{"compound": "vacant Si site near the interface of SiO2 on 4H-SiC(11-20)", "system": "in 4H-SiC, d = 5.3 Å from interface 1, site CN = 4 (C)", "method": "HSE06", "remark": "one site in one model; this method missed its lab check", "isotropic hyperfine constant a_iso for C-13 on the atom carrying the most spin, charge state -1 [MHz]": 43.0}